HSE06 ΔSCF on r2SCAN geometries gives an O atom (of a hydroxyl; neighbours Ga at 1.97 Å (which has 4 O), In at 2.23 Å (5 O), In at 2.58 Å (6 O); H at 0.993 Å; 0.99 Å from the defect) at interstitial H (charge -1; as a hydroxyl; nearest metals Ga at 2.3 Å, Ga at 2.5 Å, In at 2.7 Å, In at 2.9 Å and Ga at 2.9 Å) in a-InGaZnO<sub>4</sub> cooled at a rate of 3 × 10¹² K/s (remark: a learned potential made the glass; it may ionize in a larger cell; metals trap two of the electrons, and in HSE06 such forms are almost never as stable as charge +1; includes a lasting rearrangement of the glass; without the cell's charged background, about 0.2 eV higher per unit of positive charge) an O 1s chemical shift in binding energy, referenced to the average of all O sites in the defect-free film of 1.53 eV.